First-principles data

DFT (r2SCAN) predicts that tetragonal Rb2NaNbOF5 (space group I4mm, #107) has a minimum niobium–oxygen bond distance d_min of 1.78 Å, a minimum niobium–fluorine bond distance d_min of 2.07 Å, a minimum sodium–fluorine bond distance d_min of 2.28 Å and a minimum rubidium–fluorine bond distance d_min of 2.98 Å. r2SCAN+rVV10 gives orthorhombic La4SbTe3 (space group Cmmm, #65) a minimum lanthanum–antimony bond distance d_min of 3.20 Å and a minimum lanthanum–tellurium bond distance d_min of 3.24 Å. DFT (r2SCAN) gives tetragonal vanadium iron germanide (V4FeGe3) (space group I4/mcm, #140) a shortest Fe–Fe bond length of 2.40 Å, a shortest Ge–Ge bond length of 2.40 Å, a minimum iron–germanium bond distance d_min of 2.50 Å and a minimum vanadium–germanium bond distance d_min of 2.56 Å. DFT (r2SCAN) predicts that rhombohedral lanthanum actinium zirconium oxide (La3AcZr4O14) (space group R-3m, #166) has a minimum zirconium–oxygen bond distance d_min of 2.11 Å, a minimum lanthanum–oxygen bond distance d_min of 2.33 Å and a minimum actinium–oxygen bond distance d_min of 2.42 Å. r2SCAN+rVV10 gives monoclinic BaPtBi intermetallic (space group C2/m, #12) a minimum platinum–bismuth bond distance d_min of 2.72 Å and a minimum barium–platinum bond distance d_min of 3.13 Å. DFT (r2SCAN) predicts that rhombohedral cesium potassium magnesium hydride (CsK2Mg3H9) (space group R-3m, #166) has a minimum magnesium–hydrogen bond distance d_min of 1.96 Å, a minimum cesium–hydrogen bond distance d_min of 2.98 Å and a minimum potassium–hydrogen bond distance d_min of 3.00 Å. r2SCAN+rVV10 gives tetragonal silver indium aluminum selenide (AgIn4AlSe8) (space group P-42m, #111) a minimum aluminum–selenium bond distance d_min of 2.41 Å, a minimum indium–selenium bond distance d_min of 2.56 Å and a minimum silver–selenium bond distance d_min of 2.63 Å. DFT (r2SCAN) gives NaCO2Br (space group C2/m) a minimum carbon–oxygen bond distance d_min of 1.16 Å, a minimum sodium–oxygen bond distance d_min of 2.51 Å and a minimum sodium–bromine bond distance d_min of 2.89 Å.